Computed values

## monoclinic HfO2 [P21/c], Nb on Hf's site next to interstitial O, charge 0, spin 1/2, about C1 symmetry, nucleus: Nb with 7 O at 1.93 to 2.33 Å, part of the defect, 3.66 Å from the atom with the most spin
HSE06 results
remark: transition-metal guests' couplings missed their lab check; this charge is never the stable one
⁹³Nb isotropic hyperfine coupling constant: 0.13 MHz
axial part (A∥ − A_iso)/2 of the niobium-93 hyperfine tensor: 0.35 MHz

## monoclinic ZrO2 [P21/c], Nb on Zr's site next to interstitial O, charge 0, spin 1/2, about C1 symmetry, nucleus: Nb with 7 O at 1.92 to 2.39 Å, part of the defect, 3.72 Å from the atom with the most spin
DD-PBE0 on HSE06 geometries results
remark: transition-metal guests' couplings missed their lab check; this charge is never the stable one
⁹³Nb isotropic hyperfine coupling constant: -0.01 MHz
axial part (A∥ − A_iso)/2 of the niobium-93 hyperfine tensor: 0.34 MHz

## diamond (carbon), Nb_C, charge -1, spin 1, about Td symmetry, nucleus: Nb with 12 C at 1.90 to 2.59 Å, part of the defect and with the most spin
HSE06 results
remark: transition-metal guests' couplings missed their lab check; much of the isotropic part may be the PAW potential's error; the PAW potential put a test molecule's isotropic part far off; the orbital term is left out, and may be large
⁹³Nb isotropic hyperfine coupling constant: -94.1 MHz

## MgO [Fm-3m], Nb on Mg's site, charge +2, spin 1/2, about D4h symmetry, nucleus: Nb with 6 O at 2.00 to 2.09 Å, part of the defect and with the most spin
PBEsol on HSE06 geometries results
remark: transition-metal guests' couplings missed their lab check; much of the isotropic part may be the PAW potential's error; the PAW potential put a test molecule's isotropic part far off; the orbital term is left out, and may be large
⁹³Nb isotropic hyperfine coupling constant: -155 MHz